binary-encounter-Bethe (BEB) theory on G0W0 levels//ωB97X-D3(BJ) gives gaseous LaH(iPr)2 (name: hydridodiisopropyllanthanum) (remark: not checked against measurements) a total electron ionization cross section at 50 eV of 25.7 Å², a total electron ionization cross section at 70 eV of 26.4 Å², a total electron ionization cross section at 100 eV of 25.0 Å², a total electron ionization cross section at 200 eV of 19.1 Å², a total electron ionization cross section at 500 eV of 10.9 Å² and a total electron ionization cross section at 1000 eV of 6.55 Å². binary-encounter-Bethe (BEB) theory on Hartree-Fock orbitals with an ωB97M-V threshold predicts that gaseous Ni(Me-amd)2 (name: bis(N,N'-dimethylacetamidinato)nickel) (remark: not checked against measurements; its ionization threshold is unsure) has a total electron ionization cross section at 50 eV of 27.5 Å², a total electron ionization cross section at 70 eV of 29.9 Å², a total electron ionization cross section at 100 eV of 29.9 Å², a total electron ionization cross section at 200 eV of 24.8 Å², a total electron ionization cross section at 500 eV of 15.2 Å² and a total electron ionization cross section at 1000 eV of 9.41 Å². binary-encounter-Bethe (BEB) theory on G0W0 levels//ωB97X-D3(BJ) predicts that gaseous IrCp(CO) (name: carbonyl(cyclopentadienyl)iridium) (remark: not checked against measurements; a ground state's spin is unsure) has a total electron ionization cross section at 50 eV of 21.3 Å², a total electron ionization cross section at 70 eV of 22.3 Å², a total electron ionization cross section at 100 eV of 21.7 Å², a total electron ionization cross section at 200 eV of 17.3 Å², a total electron ionization cross section at 500 eV of 10.3 Å² and a total electron ionization cross section at 1000 eV of 6.24 Å². binary-encounter-Bethe (BEB) theory on G0W0 levels//ωB97X-D3(BJ) predicts that gaseous Zr(OEt)3 (name: triethoxozirconium) (remark: not checked against measurements) has a total electron ionization cross section at 50 eV of 27.1 Å², a total electron ionization cross section at 70 eV of 28.8 Å², a total electron ionization cross section at 100 eV of 28.2 Å², a total electron ionization cross section at 200 eV of 22.7 Å², a total electron ionization cross section at 500 eV of 13.5 Å² and a total electron ionization cross section at 1000 eV of 8.19 Å². binary-encounter-Bethe (BEB) theory on G0W0 levels//ωB97X-D3(BJ) gives gaseous BaO (name: barium monoxide) (remark: not checked against measurements; too low, as an outer core shell is left out) a total electron ionization cross section at 50 eV of 10.3 Å², a total electron ionization cross section at 70 eV of 10.1 Å², a total electron ionization cross section at 100 eV of 9.24 Å², a total electron ionization cross section at 200 eV of 6.88 Å², a total electron ionization cross section at 500 eV of 3.87 Å² and a total electron ionization cross section at 1000 eV of 2.30 Å². binary-encounter-Bethe (BEB) theory on G0W0 levels//ωB97X-D3(BJ) gives gaseous In(SiH3)2 (name: bis(silyl)indium) (remark: not checked against measurements) a total electron ionization cross section at 50 eV of 14.7 Å², a total electron ionization cross section at 70 eV of 14.6 Å², a total electron ionization cross section at 100 eV of 13.6 Å², a total electron ionization cross section at 200 eV of 10.2 Å², a total electron ionization cross section at 500 eV of 5.85 Å² and a total electron ionization cross section at 1000 eV of 3.53 Å². binary-encounter-Bethe (BEB) theory on G0W0 levels//ωB97X-D3(BJ) predicts that gaseous RuO (name: ruthenium monoxide) (remark: not checked against measurements) has a total electron ionization cross section at 50 eV of 7.91 Å², a total electron ionization cross section at 70 eV of 8.31 Å², a total electron ionization cross section at 100 eV of 8.19 Å², a total electron ionization cross section at 200 eV of 6.74 Å², a total electron ionization cross section at 500 eV of 4.11 Å² and a total electron ionization cross section at 1000 eV of 2.53 Å². binary-encounter-Bethe (BEB) theory on G0W0 levels//ωB97X-D3(BJ) predicts that gaseous Hf(NMe2)2(OH) (name: bis(dimethylamido)(hydroxo)hafnium) (remark: not checked against measurements) has a total electron ionization cross section at 50 eV of 24.2 Å², a total electron ionization cross section at 70 eV of 25.3 Å², a total electron ionization cross section at 100 eV of 24.5 Å², a total electron ionization cross section at 200 eV of 19.4 Å², a total electron ionization cross section at 500 eV of 11.3 Å² and a total electron ionization cross section at 1000 eV of 6.87 Å². binary-encounter-Bethe (BEB) theory on G0W0 levels//ωB97X-D3(BJ) predicts that gaseous SnMe2(iPr) (name: isopropyldimethyltin) (remark: not checked against measurements) has a total electron ionization cross section at 50 eV of 20.0 Å², a total electron ionization cross section at 70 eV of 20.5 Å², a total electron ionization cross section at 100 eV of 19.4 Å², a total electron ionization cross section at 200 eV of 14.8 Å², a total electron ionization cross section at 500 eV of 8.43 Å² and a total electron ionization cross section at 1000 eV of 5.04 Å². binary-encounter-Bethe (BEB) theory on G0W0 levels//ωB97X-D3(BJ) predicts that gaseous Ru(CO)4(NH3) (name: amminetetracarbonylruthenium) (remark: not checked against measurements) has a total electron ionization cross section at 50 eV of 19.9 Å², a total electron ionization cross section at 70 eV of 21.7 Å², a total electron ionization cross section at 100 eV of 21.8 Å², a total electron ionization cross section at 200 eV of 18.2 Å², a total electron ionization cross section at 500 eV of 11.2 Å² and a total electron ionization cross section at 1000 eV of 6.90 Å². binary-encounter-Bethe (BEB) theory on G0W0 levels//ωB97X-D3(BJ) gives gaseous RuCp (name: (cyclopentadienyl)ruthenium) (remark: not checked against measurements) a total electron ionization cross section at 50 eV of 21.1 Å², a total electron ionization cross section at 70 eV of 21.7 Å², a total electron ionization cross section at 100 eV of 20.8 Å², a total electron ionization cross section at 200 eV of 16.2 Å², a total electron ionization cross section at 500 eV of 9.47 Å² and a total electron ionization cross section at 1000 eV of 5.72 Å². binary-encounter-Bethe (BEB) theory on Hartree-Fock orbitals with an ωB97M-V threshold predicts that gaseous CoCp(SMe2) (name: (cyclopentadienyl)(dimethyl sulfide)cobalt) (remark: not checked against measurements) has a total electron ionization cross section at 50 eV of 22.0 Å², a total electron ionization cross section at 70 eV of 23.6 Å², a total electron ionization cross section at 100 eV of 23.3 Å², a total electron ionization cross section at 200 eV of 19.1 Å², a total electron ionization cross section at 500 eV of 11.6 Å² and a total electron ionization cross section at 1000 eV of 7.18 Å². binary-encounter-Bethe (BEB) theory on G0W0 levels//ωB97X-D3(BJ) predicts that gaseous MnBr (name: manganese monobromide) (remark: not checked against measurements) has a total electron ionization cross section at 50 eV of 8.49 Å², a total electron ionization cross section at 70 eV of 8.54 Å², a total electron ionization cross section at 100 eV of 8.07 Å², a total electron ionization cross section at 200 eV of 6.31 Å², a total electron ionization cross section at 500 eV of 3.75 Å² and a total electron ionization cross section at 1000 eV of 2.31 Å². binary-encounter-Bethe (BEB) theory on G0W0 levels//ωB97X-D3(BJ) gives gaseous Co(iPr-amd)2 (name: bis(N,N'-diisopropylacetamidinato)cobalt) (remark: not checked against measurements) a total electron ionization cross section at 50 eV of 56.0 Å², a total electron ionization cross section at 70 eV of 59.5 Å², a total electron ionization cross section at 100 eV of 58.3 Å², a total electron ionization cross section at 200 eV of 46.8 Å², a total electron ionization cross section at 500 eV of 27.9 Å² and a total electron ionization cross section at 1000 eV of 17.0 Å². binary-encounter-Bethe (BEB) theory on G0W0 levels//ωB97X-D3(BJ) gives gaseous Ru(iPrCp) (name: (isopropylcyclopentadienyl)ruthenium) (remark: not checked against measurements) a total electron ionization cross section at 50 eV of 29.8 Å², a total electron ionization cross section at 70 eV of 30.8 Å², a total electron ionization cross section at 100 eV of 29.5 Å², a total electron ionization cross section at 200 eV of 23.1 Å², a total electron ionization cross section at 500 eV of 13.4 Å² and a total electron ionization cross section at 1000 eV of 8.10 Å². binary-encounter-Bethe (BEB) theory on G0W0 levels//ωB97X-D3(BJ) predicts that gaseous Cr(CO)3 (name: tricarbonylchromium) (remark: not checked against measurements; a ground state's spin is unsure) has a total electron ionization cross section at 50 eV of 12.4 Å², a total electron ionization cross section at 70 eV of 13.7 Å², a total electron ionization cross section at 100 eV of 13.9 Å², a total electron ionization cross section at 200 eV of 12.0 Å², a total electron ionization cross section at 500 eV of 7.54 Å² and a total electron ionization cross section at 1000 eV of 4.71 Å². binary-encounter-Bethe (BEB) theory on G0W0 levels//ωB97X-D3(BJ) predicts that gaseous VF (name: vanadium monofluoride) (remark: not checked against measurements) has a total electron ionization cross section at 50 eV of 5.44 Å², a total electron ionization cross section at 70 eV of 5.85 Å², a total electron ionization cross section at 100 eV of 5.90 Å², a total electron ionization cross section at 200 eV of 5.09 Å², a total electron ionization cross section at 500 eV of 3.25 Å² and a total electron ionization cross section at 1000 eV of 2.04 Å². binary-encounter-Bethe (BEB) theory on G0W0 levels//ωB97X-D3(BJ) gives gaseous InMe(CF3) (name: methyl(trifluoromethyl)indium) (remark: not checked against measurements) a total electron ionization cross section at 50 eV of 11.0 Å², a total electron ionization cross section at 70 eV of 12.3 Å², a total electron ionization cross section at 100 eV of 12.6 Å², a total electron ionization cross section at 200 eV of 11.0 Å², a total electron ionization cross section at 500 eV of 7.04 Å² and a total electron ionization cross section at 1000 eV of 4.44 Å². binary-encounter-Bethe (BEB) theory on G0W0 levels//ωB97X-D3(BJ) predicts that gaseous TaH2 (name: tantalum dihydride) (remark: not checked against measurements; a ground state's spin is unsure) has a total electron ionization cross section at 50 eV of 7.97 Å², a total electron ionization cross section at 70 eV of 7.81 Å², a total electron ionization cross section at 100 eV of 7.19 Å², a total electron ionization cross section at 200 eV of 5.34 Å², a total electron ionization cross section at 500 eV of 3.00 Å² and a total electron ionization cross section at 1000 eV of 1.79 Å². binary-encounter-Bethe (BEB) theory on G0W0 levels//ωB97X-D3(BJ) gives gaseous Rh(CO)(PH3) (name: carbonyl(phosphine)rhodium) (remark: not checked against measurements) a total electron ionization cross section at 50 eV of 15.1 Å², a total electron ionization cross section at 70 eV of 15.7 Å², a total electron ionization cross section at 100 eV of 15.2 Å², a total electron ionization cross section at 200 eV of 12.1 Å², a total electron ionization cross section at 500 eV of 7.19 Å² and a total electron ionization cross section at 1000 eV of 4.38 Å². binary-encounter-Bethe (BEB) theory on G0W0 levels//ωB97X-D3(BJ) gives gaseous Cu(CNMe) (name: (methyl isocyanide)copper) (remark: not checked against measurements) a total electron ionization cross section at 50 eV of 11.0 Å², a total electron ionization cross section at 70 eV of 11.6 Å², a total electron ionization cross section at 100 eV of 11.5 Å², a total electron ionization cross section at 200 eV of 9.84 Å², a total electron ionization cross section at 500 eV of 6.42 Å² and a total electron ionization cross section at 1000 eV of 4.12 Å². binary-encounter-Bethe (BEB) theory on G0W0 levels//ωB97X-D3(BJ) predicts that gaseous PdCp (name: (cyclopentadienyl)palladium) (remark: not checked against measurements; a structure keeps a stray imaginary mode) has a total electron ionization cross section at 50 eV of 19.5 Å², a total electron ionization cross section at 70 eV of 20.3 Å², a total electron ionization cross section at 100 eV of 19.7 Å², a total electron ionization cross section at 200 eV of 15.7 Å², a total electron ionization cross section at 500 eV of 9.34 Å² and a total electron ionization cross section at 1000 eV of 5.69 Å². binary-encounter-Bethe (BEB) theory on G0W0 levels//ωB97X-D3(BJ) predicts that gaseous SiHEt2 (name: diethylhydridosilicon) (remark: not checked against measurements) has a total electron ionization cross section at 50 eV of 15.9 Å², a total electron ionization cross section at 70 eV of 16.4 Å², a total electron ionization cross section at 100 eV of 15.6 Å², a total electron ionization cross section at 200 eV of 12.0 Å², a total electron ionization cross section at 500 eV of 6.84 Å² and a total electron ionization cross section at 1000 eV of 4.10 Å². binary-encounter-Bethe (BEB) theory on G0W0 levels//ωB97X-D3(BJ) predicts that gaseous SiH(NH2)2 (name: diamidohydridosilicon) (remark: not checked against measurements) has a total electron ionization cross section at 50 eV of 9.34 Å², a total electron ionization cross section at 70 eV of 9.68 Å², a total electron ionization cross section at 100 eV of 9.27 Å², a total electron ionization cross section at 200 eV of 7.21 Å², a total electron ionization cross section at 500 eV of 4.16 Å² and a total electron ionization cross section at 1000 eV of 2.50 Å².